Simulation summary

formula, symmetry, system, theory, remark, result
bixbyite diindium trioxide, -, "In vacancy defect paired with In-site Sn (VIn–SnIn), in its lowest form at each charge", HSE06, not checked against measurements, "lowest principal value of the elastic dipole (positive if it expands the crystal) (charge -2, Fermi level at the valence band top) 1.3 eV; middle principal value of the elastic dipole (positive if it expands the crystal) (charge -2, Fermi level at the valence band top) 3.3 eV; highest principal value of the elastic dipole (positive if it expands the crystal) (charge -2, Fermi level at the valence band top) 8.1 eV"
vitreous GeSe2, -, "reaction Ge-Se + HF → Ge-F + H-Se of one molecule with one Ge-Se bond, at one 2.4 Å bond picked for a low product, with the attacked Ge bonded to 4 Se, and the leaving Se to 2 Ge at an angle of 79° to the bond, with the molecule beside it, before it reacts", r2SCAN+rVV10, a learned potential made the glass, distance from the attacked Ge to the leaving Se 2.42 Å; distance from the attacked Ge to the molecule's F 3.50 Å; distance from the molecule's F to the transferred H 0.95 Å; distance from the leaving Se to the transferred H 2.35 Å
ordered Hf0.5Zr0.5O2, "Pc, monoclinic", "Zr-site La paired with O-site C (LaZr–CO), polar orthorhombic phase, Hf and Zr in alternate (001) planes, charge +1, on the O site with 2 Hf at 2.13 to 2.25 Å and 2 Zr at 2.13 to 2.26 Å", r2SCAN, -, Bader charge of Zr (one atom 2.7 Å from the defect's centre) 2.61 e; Bader charge of Hf (one atom 2.8 Å from the defect's centre) 2.56 e; Bader charge of O (one atom 3.2 Å from the defect's centre) -1.34 e; Bader charge of O (mean over 2 atoms 3.3 Å from the defect's centre) -1.32 e; Bader charge of O (one atom 3.8 Å from the defect's centre) -1.30 e; Bader charge of O (one atom 4.2 Å from the defect's centre) -1.32 e
bare MgO(100) surface, -, "ordered monolayer of the amine C18H39N (R-NH2 → RNH2*, R = octadecyl), 3.25 molecules per nm², 2 per cell", optB88-vdW on rev-vdW-DF2 geometries, this kind of calculation missed its lab check; such changes were mostly too negative, "change in work function on coating (the step in the vacuum level, with no band bending) -1.28 eV"